First-principles data

r2SCAN predicts that Hf6NiGa2 (P-62m) has an ε2^inter(3 eV) of 14 and an ε2^inter(5 eV) of 9.4. r2SCAN+rVV10 predicts that tetragonal BaSn2Sb2 (I4/mmm, tetragonal) has an ε2^inter(3 eV) of 16 and an ε2^inter(5 eV) of 6.8. r2SCAN gives hexagonal Zr3Ta3FeGa2 (P-62m, hexagonal) an ε2^inter(3 eV) of 14 and an ε2^inter(5 eV) of 13. r2SCAN gives tetragonal YTiZn2 (P4/mmm, tetragonal) an ε2^inter(3 eV) of 14 and an ε2^inter(5 eV) of 6.1. r2SCAN predicts that monoclinic CaLaC4 (C2/m, monoclinic) has an ε2^inter(0.5 eV) of 3.2, an ε2^inter(0.75 eV) of 18, an ε2^inter(1 eV) of 4.1, an ε2^inter(1.25 eV) of 1.7, an ε2^inter(1.5 eV) of 0.90 and an ε2^inter(2 eV) of 0.32. r2SCAN predicts that tetragonal La2InSn2 (P4/mbm, tetragonal) has an ε2^inter(0.5 eV) of 34, an ε2^inter(0.75 eV) of 31, an ε2^inter(1 eV) of 28, an ε2^inter(1.25 eV) of 35, an ε2^inter(1.5 eV) of 26 and an ε2^inter(2 eV) of 23. r2SCAN predicts that orthorhombic PaRuB4 (Cmmm, orthorhombic) has an ε2^inter(0.5 eV) of 46, an ε2^inter(0.75 eV) of 35, an ε2^inter(1 eV) of 25, an ε2^inter(1.25 eV) of 25, an ε2^inter(1.5 eV) of 19 and an ε2^inter(2 eV) of 17. r2SCAN gives monoclinic La2Al2Ge2C (C2/m, monoclinic) an ε2^inter(3 eV) of 19 and an ε2^inter(5 eV) of 10.